Computed values

Crystal & Case & Method & Remark & Nuclear quadrupole coupling constant C_Q of ⁶⁷Zn [MHz] \\
\hline
amorphous Ga-Zn oxide (Ga:Zn = 1:5) & Zn atom (bonded to 3 O and 1 H; to 4 O without the defect; 1.67 Å from the defect) at interstitial H (charge -1; as H on metal; nearest metals Zn at 1.6 Å, Zn at 1.7 Å, Zn at 2.8 Å, Zn at 3.1 Å and Zn at 3.2 Å) & HSE06 on r2SCAN geometries & such values missed their lab check; a learned potential made the glass; usually not the lowest form at this charge; includes a lasting rearrangement of the glass & 25.2 \\